DFT results

We ran SevenNet-0 (machine-learned potential) on CsRbTiCl6 [F-43m] and found that its aggregate compressional wave velocity V_P is 2.280 km/s, its transverse elastic wave velocity in the polycrystal is 1.064 km/s and its Debye temperature Θ_D from the average sound velocity is 112.9 K.
When B1 InN is calculated with GFN1-xTB (tight binding), the Voigt–Reuss–Hill shear modulus is 72.35 GPa, the Hill-averaged Young's modulus is 182.0 GPa, the C11 is 290.4 GPa, the C12 is 42.49 GPa, the C44 is 49.67 GPa and the Poisson's ratio (Voigt–Reuss–Hill average) is 0.258.